DFT results

formula; space group; system; method; remark; result
gaseous SnHCl2⁻; -; singlet, anion of: dichlorohydridotin; ωB97X-D3(BJ); -; zero-point energy 0.214 eV
amorphous SiO2 with 4.1 OH/nm²; -; reaction O-H* + SiMe2(C2H4CF3)(NMe2) → O-SiMe2(C2H4CF3)* + HNMe2 (SiMe2(C2H4CF3)(NMe2) = (dimethylamino)dimethyl(3,3,3-trifluoropropyl)silane), 1.45 nm² supercell, gas pressure 10 Pa; transition-state theory on ωB97M-V//r2SCAN+rVV10; "r2SCAN+rVV10 missed its lab check on sticking probabilities; one patch of a glass that a learned potential made; the saddle may be that of another motion; the slab has a lower form"; "Arrhenius activation energy E_a with the adsorbed state as initial state, T = 250 °C 0.56 eV; log10[k(250 °C)/s⁻¹] for the adsorbed precursor state reacting 6.3; log10 of the reverse rate constant in s⁻¹ at 250 °C 0.4; log10 of the reaction probability per impingement at T = 250 °C -3.2"
wurtzite CdS; P63mc; substitutional In on the Cd site, best-case growth conditions for incorporation, μ_In = 0 eV and μ_Cd = -0.16 eV with the elemental standard states as zero; r2SCAN+rVV10 with HSE06 band edges + a hydrogenic model with r2SCAN's band mass; not checked against measurements; defect formation energy of the 0 charge state for E_F at the valence band edge 0.55 eV
the gas-phase ion-pair formation e⁻ + SiCl2(NCO) → SiCl(NCO)⁺ + Cl⁻ + e⁻; -; -; ωB97M-V//ωB97X-D3(BJ); not checked against measurements; 0 K thermochemical threshold energy 8.53 eV
Cu; Fm-3m; atomic nitrogen adsorbed on the (100) surface, step-site N bonded to 2 edge plus 2 terrace Cu neighbors, non-reconstructed (9 -1 1) slab, steps ∥ [011], 11.4 Å terraces, 7.6 Å of step per adsorbate; DFT (PBEsol); -; "height relative to the unrelaxed step edge 0.49 Å; lateral distance from the unrelaxed step edge (positive towards the lower terrace) -1.27 Å; minimum N-Cu distance 1.88 Å"
gaseous TiCl2I; -; name: dichloroiodotitanium; ωB97M-V//ωB97X-D3(BJ); -; "Ti 3d AO contribution to the excess-electron MO (optimized anion) 84 %; I 5p AO contribution to the excess-electron MO (optimized anion) 7 %; share of the attached electron's orbital in the relaxed anion not accounted for by the isolated atoms' occupied shells 6 %; r_rms of the extra electron's orbital in the relaxed anion 1.3 Å"
InGaZnO4 in the amorphous state; -; "Ga atom (neighbours O at 1.83, 1.83 and 1.85 Å; nearest metal Zn at 3.03 Å; 1.85 Å from the defect) with the most spin in its sphere at an O vacancy (charge +1; the missing O was bonded to 1 In, 1 Ga and 1 Zn; nearest metals Ga at 1.9 Å, Zn at 2.3 Å, In at 2.5 Å, Zn at 3.2 Å and In at 3.4 Å)"; HSE06 on r2SCAN geometries; "not checked against measurements; a learned potential made the glass; it may ionize in a larger cell; this method's Ga and In couplings were 30 to 70% too small in two measured radicals; the isotropic part lacks core polarization; this form is never the stable one in HSE06"; "⁶⁹Ga isotropic hyperfine coupling constant 1921 MHz; principal hyperfine parameter A_ii(⁶⁹Ga), smallest by absolute value 1857 MHz; principal ⁶⁹Ga hyperfine coupling constant of intermediate magnitude 1857 MHz; ⁶⁹Ga hyperfine tensor eigenvalue of greatest magnitude 2048 MHz"
isolated neutral Co–Rh atom pair; -; lowest electronic state found, classical scattering, repulsive part of the potential, Co projectile on a stationary Rh target, lab-frame energy; scalar-relativistic r2SCAN; not checked against measurements; "nuclear stopping cross section at 157 eV 271 eV Å²; nuclear stopping cross section at 472 eV 526 eV Å²; nuclear stopping cross section at 1573 eV 1000 eV Å²; nuclear stopping cross section at 4718 eV 1640 eV Å²"
the gas-phase reaction CHCCHCCF2 → CHCCCCF2 + H; -; -; a collision-limit estimate on CCSD(T)//PBE0-D3(BJ) with Lindemann falloff; not checked against measurements; log10 of an upper bound on the rate constant in s⁻¹ at 300 °C, in 100 Pa of N2 -14.8
hydroxylated monoclinic HfO2(-111), with 2.3 terminal OH and 2.3 bridging OH per nm²; -; "surface Hf atom (bonded to 6 O, and to O of the adsorbate; 1.8 Å below the adsorbate-free surface's top heavy atom; one of 2 alike) beside reacted MeSO3H (split into CH3O3S (on Hf) and H (on O)), coverage 0.76 per nm²"; HSE06 ΔSCF on r2SCAN+rVV10 geometries; "its lab check passed, but had no case like this; other products may be lower; less sure for a transition metal in a compound"; Hf 4f7/2 binding energy shift relative to the substrate peak 0.14 eV
bare Ru(0001) surface; -; "reaction Ru(tmm)(CO)3 → C7H5O3Ru* + H* (by C-H scission; Ru(tmm)(CO)3 = tricarbonyl(trimethylenemethane)ruthenium) at a full inhibitor layer of butylphosphonic acid (bound by BuPO3H2 → PC4H10O3* + ½ H2; 5.7 per nm²), less one molecule per cell,, 1.57 nm² supercell, gas pressure 10 Pa"; transition-state theory on r2SCAN+rVV10; "not checked against measurements; from a constrained structure, not a true saddle; the reference layer relaxed to a lower form; the top may be a constrained point on the way into the layer; with estimated vibrations"; "Arrhenius activation energy E_a with the adsorbed state as initial state, T = 250 °C 1.90 eV; lg(A/s⁻¹) for the forward reaction of the adsorbed reactant, T = 250 °C 12.5; log10[k(250 °C)/s⁻¹] for the adsorbed precursor state reacting -5.9; log10 of the reverse rate constant in s⁻¹ at 250 °C 5.5; log10 of the reaction probability per impingement at T = 250 °C -19.8"
methanol/Ni(111) adsorption system with a clean substrate surface; -; coverage 1.20 × 10¹⁴ cm⁻², molecular state; RPBE; the same calculation in r2SCAN+rVV10 missed its lab check; E_ads (negative for stable adsorption) -0.07 eV
pristine Ir(111); -; "surface Ir atom (bonded to 9 Ir, and to Cl of the adsorbate; level with the adsorbate-free surface's top heavy atom; one of 4 alike) beside reacted InCl3 (split into Cl2In (on Ir) and Cl (on Ir)), adsorbed at a surface density of 0.98 × 10¹⁴ per cm²"; RPBE ΔSCF on r2SCAN+rVV10 geometries; "its lab check passed, but had no case like this; other products may be lower"; "Ir 4f7/2 binding energy (referenced to the Fermi level, calibrated to one measured line) 60.48 eV; Ir 4f7/2 binding energy shift relative to the substrate peak -0.33 eV"
aqueous conversion of [Ru(C6H6O7)(H2O)4]⁺ (octahedral, doublet, ligand bound by 1 alcohol O and 1 carboxyl O, protonated at carboxyl O ×2) to [Ru(C6H6O7)(H2O)3]⁺ (octahedral, doublet, ligand bound by 1 alcohol O and 2 carboxyl O, protonated at carboxyl O ×2); -; "balanced by liquid water; ligand, in any protonation state: citrate"; PBE0-D3(BJ)/SMD//B3LYP-D4 with no outer waters; not checked against measurements; ΔG⦵ at 25 °C -11.5 kJ/mol
bare W(110) surface; -; "MoCl5 adsorbed on a full inhibitor layer of 1-hexyne (bound by BuCCH → C6H9* + ½ H2; 5.4 per nm²), less one molecule per cell,, simulation cell cross-section 1.48 nm²"; transition-state theory on rev-vdW-DF2//r2SCAN+rVV10; "not checked against measurements; the adsorbed precursor is ionized, so this holds only at about one per cell; with estimated vibrations"; "Arrhenius desorption activation energy of the intact molecule at 400 °C 0.85 eV; 250 °C rate constant for desorption as the intact molecule, as log10(k/s⁻¹) 8.6; 400 °C rate constant for desorption as the intact molecule, as log10(k/s⁻¹) 10.5; 550 °C rate constant for desorption as the intact molecule, as log10(k/s⁻¹) 11.6"
Ga2O3 in the amorphous state; -; "O atom (bonded to 3 Ga; 3.39 Å from the defect) at an O vacancy holding one H (charge -1; as H on metal; the missing O was bonded to 4 Ga; nearest metals Ga at 1.2 Å, Ga at 1.5 Å, Ga at 3.2 Å, Ga at 3.4 Å and Ga at 3.4 Å)"; r2SCAN meta-GGA; "such values missed their lab check; a learned potential made the glass; metals trap two of the electrons, and in HSE06 such forms are almost never as stable as charge +1"; "¹⁷O C_Q 4.81 MHz; quadrupolar asymmetry parameter η_Q 0.30"
2H-MoSe2 (P63/mmc) with V on 3.12% of the Mo sites (5.0×10²⁰ cm⁻³); -; bulk layered crystal, periodic array of neutral dopants, at the undoped r2SCAN+rVV10 lattice; r2SCAN+rVV10; "not checked against measurements; rough, as the carriers share unlike valleys"; "mean lattice strain Δa/a on cell relaxation -0.126 %; relative change in lattice parameter c on relaxing the cell -0.624 %; strain normal to the c axis if the cell were allowed to relax 0.123 %; dopant lattice expansion coefficient β = (Δa/a)/N -2.49 Å³; theoretical lattice-strain component of ΔE_g upon doping -0.033 eV"
tetragonal (P42/nmc) ZrO2 with Ge on 6.25% of the cation sites and uncompensated vacancies on 3.12% of the O sites; -; stress-free, one quasi-random Zr30Ge2O62 cell; r2SCAN+rVV10; -; volume per cation site 33.52 Å³
c-In2O3; -; substitutional Se on the O site, charge 0, atom: In with 5 O at 2.08 to 2.24 Å and 1 Se at 2.49 Å, 2.5 Å from the defect; PBEsol ΔSCF on r2SCAN geometries; such values missed their lab check, which had only other elements; "In 3d core-level shift relative to the same site in the perfect crystal 0.14 eV; In 3d XPS chemical shift vs. the mean of all indium sites in the defect-free crystal 0.10 eV"
vacancy-compensated Sc-doped Pca2₁ ZrO2, Sc on 6.25% of cation sites and vacancies on 1.56% of O sites; -; coherently strained (001) film, -2% biaxial, disorder represented by one Zr30Sc2O63 quasirandom cell, single ferroelectric domain, 1-axis long, 3-axis parallel to the fluorite-referenced polarization; r2SCAN meta-GGA; not checked against measurements; "C44 82 GPa; C55 88 GPa; C66 128 GPa"
the reaction SiI2N(C(CH3)(NCH3))(CH3)* → SiIN(C(CH3)(NCH3))(CH3)* + I* on Sc/Si-terminated ScSi(010) (axes c < a < b); -; -; r2SCAN+rVV10//rev-vdW-DF2; "the same calculation in rev-vdW-DF2 missed its lab check; the program warned about an electronic state; the saddle is mainly another motion than the bond's breaking"; reaction barrier measured from the adsorbed reactant 0.09 eV
gaseous Hf(C7H13N2)2(NMe2)2 (C7H13N2 has SMILES CN=C(C)C=C(C)[N-]C); -; from the crystal with space group P21/c, 4 formula units per primitive cell, hypothetical packing copied from the Zr analogue; rev-vdW-DF2; -; "dipole moment 2.38 D; mean r(Hf–N) 2.196 Å"
fragmentation of adsorbed CHOH into CH and OH adspecies on Al-terminated RuAl(100); -; -; harmonic transition-state theory on rev-vdW-DF2; this method missed its lab check on barriers; "200 °C forward rate constant, log10(k/s⁻¹) 12.9; 300 °C forward rate constant, log10(k/s⁻¹) 12.9; 400 °C forward rate constant, log10(k/s⁻¹) 12.9; log10 of the reverse reaction rate per site in s⁻¹ at unit coverages and 300 °C -0.4"
In-Ga-Zn oxide (amorphous, 3:1:1 metal atomic ratio); -; O atom (bonded to 3 In at 2.11 to 2.17 Å), sample 1, generated by quenching, no defect introduced; LAK on r2SCAN geometries; "such values missed their lab check; a learned potential made the glass"; ¹⁷O C_Q 3.67 MHz
initially bare Mo(100), after adsorbing 10.1 F per nm²; -; 0.79 nm² cell; RPBE//r2SCAN+rVV10; "r2SCAN+rVV10 missed its lab check on level shifts; r2SCAN+rVV10's magnetism here may be an artefact"; "surface work function 5.60 eV; change in surface work function compared with the surface before modification 1.69 eV"
Mo_2 on Si(100)-(2×1) fully terminated by H at one H per dimer atom; -; energetically lowest form found, including reactive binding to the surface; HSE06+D3(BJ)//r2SCAN+rVV10; "the same calculation in r2SCAN+rVV10 missed its lab check; it reacts with the surface, and a lower structure may well be missing; the program warned about an electronic state"; mean adsorption energy per atom relative to free atoms (positive = exothermic) 2.93 eV
the reaction WOI4* → WOI3* + I* on Si-terminated tetragonal WSi2(112); -; -; RPBE//rev-vdW-DF2; "this method puts whole depositions too far uphill; the surface itself rearranges"; reaction energy with each species adsorbed separately -0.82 eV
otherwise H-covered 4H-SiC(0001) with bilayer steps; -; "reaction C2H2(g) → C2H2* (addition to dangling bonds; one C atom bonds to each site) at an atom of a step's edge and a top atom bonded to it (bare C and bare Si), 2.62 nm² cell"; RPBE//r2SCAN+rVV10; r2SCAN+rVV10 missed its lab check on barriers; "energy barrier measured from the adsorbed state 0.07 eV; E_TS relative to separated reactants 0.03 eV; energy barrier of the reverse step 2.31 eV"
gas-phase reaction CH3CHCHCCH → CH2CHCHCCH + H; -; -; CCSD(T)//PBE0-D3(BJ); -; enthalpy of reaction at 298 K 350.7 kJ/mol
In-doped wurtzite AlN with In on 8.33% of cation sites; -; (0001) film, +3% biaxial strain, one Al44In4N48 SQS, lowest-barrier unconstrained switching path found, 48 f.u.; r2SCAN+rVV10; -; "average volume per cation in the transition-state structure 22.56 Å³; axial ratio c/a at the transition state 1.542; theoretical energy gap (at the transition state) 3.3 eV"
In-Ga-Zn oxide (amorphous, 1:1:2 metal atomic ratio); -; "O atom (neighbours Zn at 1.86 Å (which has 3 O), Ga at 1.87 Å (4 O), In at 2.27 Å (6 O); 3.2 Å from the defect) at an O vacancy (charge +1; the missing O was bonded to 1 In, 1 Ga and 2 Zn; nearest metals In at 1.8 Å, Zn at 2.4 Å, Zn at 2.4 Å, Ga at 2.7 Å and Zn at 3.4 Å)"; r2SCAN meta-GGA; "not checked against measurements; a learned potential made the glass; this form is never the stable one in HSE06"; "one-third of the trace of the ¹⁷O hyperfine tensor -15.5 MHz; principal value of A(¹⁷O) with the smallest magnitude -4.1 MHz; principal ¹⁷O HFCC (middle in magnitude) -4.3 MHz; ¹⁷O hyperfine principal value (largest in magnitude) -38.0 MHz"
H-terminated Si(001)-(2×1) except at the reaction site; -; "reaction SiH3Cl(g) → SiH2Cl* + H* (dissociative adsorption; SiH2Cl goes to the Ge atom and H to the Si atom) at the two atoms of one dimer (bare Si and bare Ge), periodic surface cell, 2.36 nm²"; ωB97M-V//r2SCAN+rVV10 with a CCSD(T) cluster correction; r2SCAN+rVV10 missed its lab check on barriers; "energy barrier measured from the adsorbed state 0.25 eV; E_TS relative to separated reactants -0.16 eV; energy barrier of the reverse step 2.10 eV"